DFT results

- monoclinic Hf5C4N (space group No. 12), (100) facet, d_slab = 14.1 Å: HISS calculated band gap Eg 0.00 eV
- Ge3As2P (space group C2/m), neutral Li interstitial, 36-atom cell: r2SCAN+D3(BJ) largest displacement magnitude among host-lattice atoms 0.205 angstrom
- rhombohedral BaHfAs2 (space group No. 166), (11-20) facet, d_slab = 10.0 Å: HISS+SOC (remark: doubtful) calculated minimum vertical band gap 0.266 eV
- tetragonal ordered Cd0.8Zn0.2Te (space group No. 82), (100) facet, d_slab = 20.2 Å: DFT-PBEsol calculated minimum vertical band gap 0.862 eV [measured: Cd0.8Zn0.2Te (alloy, F-43m): optical gap 1.57 eV (300 K, transmission cut-on energy, optical transmission)]
- Cs2TlVSe4 (space group I-42m), (100) surface, 4.2 Å film: hybrid DFT (HSE06) calculated band gap Eg 2.55 eV
- cubic V4CoRu3 (space group No. 229): DFT-PBEsol magnetization M 0.40 μB/atom
- trigonal HfSn2Se6 (space group No. 162), atomically thin sheet, 2-layer-thick film: HSE12s calculated minimum vertical band gap 1.298 eV
- tetragonal BaRh2Ge2 (space group No. 139), (101) facet, d_slab = 7.9 Å: hybrid DFT (HSE06) E_vac − EF 3.81 eV